Task: estimate the HSE06 hybrid DFT result for PbPuBr$_6$ (#12).
Answer: theoretical E$_g$ 1.37 eV